| Formula | Symmetry | Case | Method | Remark | Griffith mode-I fracture toughness (lowest over the crack front's directions) [MPa m^0.5] | Griffith mode-I fracture toughness (highest over the crack front's directions) [MPa m^0.5] |
|---|---|---|---|---|---|---|
| zirconium carbide (ZrC) | Fm-3m | cleavage on the (110) plane | r2SCAN | this method missed its lab check; leaves out plastic flow and lattice trapping | 1.48 | 1.49 |